First-principles data

formula & space group & measured & method & result \\
\hline
Ge1 K2 S4 Zn1 & I-4 & - & HSE & calculated smallest valence-to-conduction band separation at the same k-point 3.63 eV \\
cesium silver indium chloride double perovskite & - & - & HSE & calculated smallest valence-to-conduction band separation at the same k-point 2.37 eV \\
CsCaHfF$_7$ & Pbcm, No. 57 & - & HSE & calculated smallest valence-to-conduction band separation at the same k-point 8.67 eV \\
BaAgSb & P6$_3$/mmc, No. 194 & - & HSE & calculated smallest valence-to-conduction band separation at the same k-point 1.09 eV \\
Tl$_2$PdCl$_3$F & Amm2, No. 38 & - & HSE & calculated smallest valence-to-conduction band separation at the same k-point 2.77 eV \\
LiRhSe$_2$ & R-3m, No. 166 & - & HSE & calculated smallest valence-to-conduction band separation at the same k-point 1.80 eV \\
CuHgCl$_3$ & C222$_1$, No. 20 & - & r²SCAN+rVV10 & calculated smallest valence-to-conduction band separation at the same k-point 0.10 eV \\
BaBe$_3$O$_4$ & P6$_3$22, No. 182 & - & r²SCAN & calculated smallest valence-to-conduction band separation at the same k-point 4.83 eV \\
BaCeN$_2$ & P6$_3$/mmc, No. 194 & - & r²SCAN+rVV10 & calculated smallest valence-to-conduction band separation at the same k-point 1.12 eV \\
Ac$_3$SbS$_3$ & R3c, No. 161 & - & HSE & calculated smallest valence-to-conduction band separation at the same k-point 1.28 eV \\
Zn$_2$P$_2$SeS$_5$ & P2$_1$/m, No. 11 & - & HSE06+D3 & calculated smallest valence-to-conduction band separation at the same k-point 3.24 eV; volumetric mass density 3.68 g/cm³ \\
TiNF & R-3m & - & HSE & calculated smallest valence-to-conduction band separation at the same k-point 3.06 eV \\
Ce2N2Te & I4/mmm & - & HSE & calculated smallest valence-to-conduction band separation at the same k-point 1.50 eV \\
cuprous iodide & Pnma, No. 62 & CuI (F-43m): band gap 3.0 eV (approximate); CuI (marshite, γ, sphalerite type, F-43m): density 5.68 g/cm³ & HSE06+D3 & calculated smallest valence-to-conduction band separation at the same k-point 2.54 eV; volumetric mass density 6.19 g/cm³; energy above the lowest-energy combination of other phases 61 meV atom⁻¹ \\
potassium hexachlorohafnate & P2$_1$/c, No. 14 & - & HSE & calculated smallest valence-to-conduction band separation at the same k-point 5.59 eV \\
KSb$_4$F$_{13}$ & I-4, No. 82 & - & HSE & calculated smallest valence-to-conduction band separation at the same k-point 6.34 eV \\
Y$_2$HfS$_5$ & Pnma, No. 62 & - & HSE & calculated smallest valence-to-conduction band separation at the same k-point 2.05 eV \\
SrPb(OH)$_4$ & P2, No. 3 & - & HSE & calculated smallest valence-to-conduction band separation at the same k-point 4.22 eV \\
MgAl$_2$Se$_2$S$_2$ & R-3m, No. 166 & - & r²SCAN+rVV10 & calculated smallest valence-to-conduction band separation at the same k-point 2.53 eV \\
CsBeBN2 & Cc & - & r²SCAN+rVV10 & calculated smallest valence-to-conduction band separation at the same k-point 1.95 eV \\
K$_2$Be$_3$S$_4$ & P-4m2, No. 115 & - & HSE & calculated smallest valence-to-conduction band separation at the same k-point 3.35 eV \\
LaTeCl & Pnma, No. 62 & - & HSE & calculated smallest valence-to-conduction band separation at the same k-point 1.54 eV \\
Ca$_2$Zr$_5$N$_8$ & C2/m, No. 12 & - & HSE & calculated smallest valence-to-conduction band separation at the same k-point 0.25 eV \\
LuSI & Pmmn, No. 59 & - & HSE & calculated smallest valence-to-conduction band separation at the same k-point 3.39 eV \\